Calculated properties

Formula & Symmetry & Method & Result \\
\hline
MoAlIn$_{2}$O$_{6}$ & R3, rhombohedral & r²SCAN+U & ΔE to next VB (same spin) 0.07 eV \\
MnNa$_{6}$Se$_{4}$ & P6$_{3}$mc, hexagonal & r²SCAN+rVV10 & ΔE to next VB (same spin) 0.00 eV \\
CrBaO$_{3}$ & C222$_{1}$, orthorhombic & r²SCAN+U & ΔE to next VB (same spin) 0.00 eV \\
TlRuCl6 & R-3m & r²SCAN+rVV10 & ΔE to next VB (same spin) 0.09 eV \\
RbCuPuTe3 & Cmcm & r²SCAN+rVV10 & ΔE to next VB (same spin) 0.00 eV \\
Al$_{4}$MnZnSe$_{8}$ & P$\bar{4}$, tetragonal & r²SCAN+rVV10 & ΔE to next VB (same spin) 0.01 eV \\
Ti$_{2}$CaO$_{4}$ & Pnma, orthorhombic & r²SCAN+U & ΔE to next VB (same spin) 0.00 eV \\
K3CeTb2S6 & C2/m & r²SCAN+rVV10 & ΔE to next VB (same spin) 1.99 eV; magnitude of the VBM offset between spin channels 1.97 eV \\
V$_{4}$LiO$_{10}$ & P1, triclinic & r²SCAN+U & ΔE to next VB (same spin) 1.52 eV \\
FeCsF$_{4}$ & P4/nmm, tetragonal & r²SCAN+U & ΔE to next VB (same spin) 0.00 eV \\
AuCrS4 & P2/m & r²SCAN & ΔE to next VB (same spin) 0.72 eV \\
OsAgLi$_{2}$Cl$_{8}$ & P$\bar{1}$, triclinic & r²SCAN+rVV10 & ΔE to next VB (same spin) 0.41 eV \\